[PBE+U] ReMnBa2O6 in R-3m, #166: E_form = -2.5 eV atom⁻¹